When LuCmO3 in Cm is calculated with DFT-r2SCAN, the theoretical density is 11.05 g/cm^3, the ΔE vs. competing phases is 25 meV/atom and the cohesive energy per atom is 6.98 eV atom⁻¹.

When LuNi3B2 in P6/mmm is calculated with DFT-r2SCAN, the K_0 is 211 GPa.

When lithium chromate(V) (Li3CrO4) in I-42m is calculated with r2SCAN+U, the theoretical density is 2.74 g/cm^3 and the ΔE vs. competing phases is 15 meV/atom.

We ran HSEsol on CsNa3CdTe3 in Pmm2 and found that its volume per atom is 34.7 Å³ per atom.